Calculated properties

Calculations on the (110) surface of Mn8Co (I4/mmm) (10.4 Å film) with PBEsol (remark: doubtful) yield a mean nearest-neighbour (NN) spacing of 2.380 angstrom, a slab thickness between the outermost nuclei of 8.709 angstrom and a closest atom–atom distance of 2.365 angstrom.
With r2SCAN, we obtain for the (10-10) surface of CaAgBi (P63mc) (4.2 Å film) a mean nearest-neighbour (NN) spacing of 2.879 angstrom, a slab thickness between the outermost nuclei of 2.640 angstrom and a closest atom–atom distance of 2.742 angstrom.
With PBEsol, we obtain for a (010) slab of Co1 Fe3 Mn1 (about 8 Å thick (on the ordered crystal's own axes), with Pt for the outermost Mn) a mean nearest-neighbour (NN) spacing of 2.374 angstrom, a thickness between the outermost atoms of 6.249 angstrom and a nearest-neighbour distance from a substitution site to the rest of the slab of 2.504 angstrom.
Calculations on the Cr1 Ir1(100) surface (Pmma) (8.3 Å film) with PBEsol yield a mean nearest-neighbour (NN) spacing of 2.431 angstrom, a slab thickness between the outermost nuclei of 6.195 angstrom and a closest atom–atom distance of 2.378 angstrom.
With r2SCAN, we obtain for the (11-20) surface of Y2BiTe (R-3m) (4.4 Å film) a mean nearest-neighbour (NN) spacing of 2.984 angstrom, a slab thickness between the outermost nuclei of 3.064 angstrom and a closest atom–atom distance of 2.972 angstrom.
With r2SCAN, we obtain for the Ag1 Cu1 Sr1(11-20) surface (P-6m2) (6.7 Å film) a mean nearest-neighbour (NN) spacing of 2.777 angstrom, a slab thickness between the outermost nuclei of 4.416 angstrom and a closest atom–atom distance of 2.530 angstrom.
Calculations on the Co1 Ni5 Pt1(11-20) surface (R3m) (6.4 Å film) with PBEsol yield a mean nearest-neighbour (NN) spacing of 2.370 angstrom, a slab thickness between the outermost nuclei of 5.453 angstrom and a closest atom–atom distance of 2.290 angstrom.
Calculations on the Ir6 Mg5 Ti1(001) surface (Immm) (6.5 Å film) with r2SCAN yield a mean nearest-neighbour (NN) spacing of 2.595 angstrom, a slab thickness between the outermost nuclei of 4.798 angstrom and a closest atom–atom distance of 2.503 angstrom.
Calculations on the Ag3 W5(100) surface (Immm) (8.3 Å film) with r2SCAN yield a mean nearest-neighbour (NN) spacing of 2.604 angstrom, a slab thickness between the outermost nuclei of 7.151 angstrom and a closest atom–atom distance of 2.480 angstrom.
Calculations on a sheet of Sb2SeTe2 (P2/m) (1 layer) with HSE06+D3 yield a mean nearest-neighbour (NN) spacing of 2.878 angstrom, a thickness between the outermost atoms of 7.503 angstrom, an a of 4.161 angstrom and a unit cell dimension b of 7.198 angstrom.
Calculations on the Ir8 Ta1(100) surface (I4/mmm) (8.2 Å film) with r2SCAN yield a mean nearest-neighbour (NN) spacing of 2.627 angstrom, a slab thickness between the outermost nuclei of 6.677 angstrom and a closest atom–atom distance of 2.590 angstrom.
With r2SCAN, we obtain for the Al1 Mg1 Sc1 Y1(110) surface (F-43m) (10.0 Å film) a mean nearest-neighbour (NN) spacing of 3.037 angstrom, a slab thickness between the outermost nuclei of 8.078 angstrom and a closest atom–atom distance of 2.999 angstrom.
Calculations on the Ni1 Rh1 Y4(010) surface (C2/c) (13.1 Å film) with r2SCAN yield a mean nearest-neighbour (NN) spacing of 2.742 angstrom, a slab thickness between the outermost nuclei of 11.32 angstrom and a closest atom–atom distance of 2.648 angstrom.
Calculations on the (11-20) surface of Co5Cu (P-6m2) (4.9 Å film) with r2SCAN yield a mean nearest-neighbour (NN) spacing of 2.371 angstrom, a slab thickness between the outermost nuclei of 3.645 angstrom and a closest atom–atom distance of 2.353 angstrom.
With r2SCAN, we obtain for the (100) surface of MnPtCu2 (I4/mmm) (3.7 Å film) a mean nearest-neighbour (NN) spacing of 2.546 angstrom, a slab thickness between the outermost nuclei of 2.249 angstrom and a closest atom–atom distance of 2.538 angstrom.
Calculations on the (110) surface of Ru2RhPt (P4mm) (5.7 Å film) with r2SCAN yield a mean nearest-neighbour (NN) spacing of 2.602 angstrom, a slab thickness between the outermost nuclei of 3.783 angstrom and a closest atom–atom distance of 2.523 angstrom.